Simulation summary

ScHfRu2 (space group P4/mmm) by r²SCAN → number of 3d electrons per scandium atom in filled states 1.8, centroid of the occupied Sc 3d PDOS (EF = 0) -1.81 eV, number of 5d electrons per hafnium atom in filled states 2.9, centroid of the occupied Hf 5d PDOS (EF = 0) -2.43 eV, number of 4d electrons per ruthenium atom in filled states 7.5, centroid of the occupied Ru 4d PDOS (EF = 0) -1.96 eV
C20H22N2NiO10S2 (space group P-1) by r²SCAN+rVV10 → number of 2p electrons per carbon atom in filled states 2.8, DOS-weighted average of E − E_VBM over occupied C 2p states -5.14 eV, number of 2p electrons per oxygen atom in filled states 4.9, DOS-weighted average of E − E_VBM over occupied O 2p states -4.31 eV, number of 3p electrons per sulfur atom in filled states 1.4, DOS-weighted average of E − E_VBM over occupied S 3p states -7.08 eV
Ca2Mg2PuN4 (space group C2/m) by r²SCAN → number of 6d electrons per plutonium atom in filled states 1.8, DOS-weighted average of E − E_VBM over occupied Pu 6d states -3.03 eV, number of 5f electrons per plutonium atom in filled states 4.9, DOS-weighted average of E − E_VBM over occupied Pu 5f states -1.10 eV, number of 2p electrons per nitrogen atom in filled states 4.5, DOS-weighted average of E − E_VBM over occupied N 2p states -2.31 eV
Ag2ScSn3Te6 (space group C2/m) by r²SCAN+rVV10 → number of 4d electrons per silver atom in filled states 9.9, centroid of the occupied Ag 4d PDOS (EF = 0) -4.22 eV, number of 3d electrons per scandium atom in filled states 1.7, centroid of the occupied Sc 3d PDOS (EF = 0) -2.43 eV, number of 5s electrons per tin atom in filled states 1.8, centroid of the occupied Sn 5s PDOS (EF = 0) -6.23 eV
Ca4AsTe2Br (space group P2/m) by r²SCAN+rVV10 → number of 5p electrons per tellurium atom in filled states 5.4, DOS-weighted average of E − E_VBM over occupied Te 5p states -2.28 eV, number of 4p electrons per bromine atom in filled states 5.7, DOS-weighted average of E − E_VBM over occupied Br 4p states -5.25 eV
Ba6PtAu2Zn (space group R3) by r²SCAN → number of 5p electrons per barium atom in filled states 6.0, centroid of the occupied Ba 5p PDOS (EF = 0) -14.40 eV, number of 5d electrons per platinum atom in filled states 9.5, centroid of the occupied Pt 5d PDOS (EF = 0) -2.99 eV, number of 5d electrons per gold atom in filled states 9.9, centroid of the occupied Au 5d PDOS (EF = 0) -4.77 eV
K2MoBr5Cl (space group C2) by r²SCAN+U+rVV10 → number of 3p electrons per potassium atom in filled states 6.0, DOS-weighted average of E − E_VBM over occupied K 3p states -12.30 eV, number of 4d electrons per molybdenum atom in filled states 4.5, DOS-weighted average of E − E_VBM over occupied Mo 4d states -3.03 eV, number of 4p electrons per bromine atom in filled states 5.4, DOS-weighted average of E − E_VBM over occupied Br 4p states -1.55 eV
Ba4Ta2WO12 (space group R3m) by r²SCAN → number of 2p electrons per oxygen atom in filled states 5.0, DOS-weighted average of E − E_VBM over occupied O 2p states -1.96 eV
Sc2Ni3Ge5 (space group Cmc21) by r²SCAN → number of 3d electrons per scandium atom in filled states 2.0, centroid of the occupied Sc 3d PDOS (EF = 0) -2.87 eV, number of 3d electrons per nickel atom in filled states 8.9, centroid of the occupied Ni 3d PDOS (EF = 0) -2.86 eV, number of 4s electrons per germanium atom in filled states 1.5, centroid of the occupied Ge 4s PDOS (EF = 0) -9.42 eV
Ce2YN3 (space group Immm) by r²SCAN → number of 5d electrons per cerium atom in filled states 1.7, centroid of the occupied Ce 5d PDOS (EF = 0) -3.01 eV, number of 4f electrons per cerium atom in filled states 1.0, centroid of the occupied Ce 4f PDOS (EF = 0) -1.03 eV, number of 4d electrons per yttrium atom in filled states 1.4, centroid of the occupied Y 4d PDOS (EF = 0) -2.82 eV
CaCuCrS3 (space group P21/m) by r²SCAN → number of 3d electrons per copper atom in filled states 9.7, DOS-weighted average of E − E_VBM over occupied Cu 3d states -2.56 eV, number of 3d electrons per chromium atom in filled states 4.7, DOS-weighted average of E − E_VBM over occupied Cr 3d states -3.04 eV, number of 3p electrons per sulfur atom in filled states 5.0, DOS-weighted average of E − E_VBM over occupied S 3p states -3.88 eV
YCd4O(BO3)3 (space group Cm) by r²SCAN → number of 4d electrons per yttrium atom in filled states 1.1, DOS-weighted average of E − E_VBM over occupied Y 4d states -2.98 eV, number of 4d electrons per cadmium atom in filled states 10, DOS-weighted average of E − E_VBM over occupied Cd 4d states -6.41 eV, number of 2p electrons per boron atom in filled states 1.1, DOS-weighted average of E − E_VBM over occupied B 2p states -4.58 eV